Simulation summary

## Σ19(532)[-111] symmetric tilt GB in bcc Mo
DFT (PBEsol) results
remark: the same calculation in r2SCAN missed its lab check
grain boundary energy: 1.744 J/m²

## Σ53 (6-41)[11-2] symmetric tilt grain boundary in fcc Rh
RPBE results
remark: the same calculation in r2SCAN missed its lab check
grain boundary energy: 1.336 J/m²